First-principles data

Formula & Symmetry & Functional & Calculated band gap [eV] \\
\hline
Sr₂NiF₆ & P4₂/mnm & HSE & 6.42 \\
TlFe3(SO4)2(OH)6 & R-3m & HSE & 2.73 \\
C₁₉H₁₃BrO₃S & P-1 & HSE & 3.54 \\
TlSc₂PuO₈ & Cmmm & r²SCAN & 1.46 \\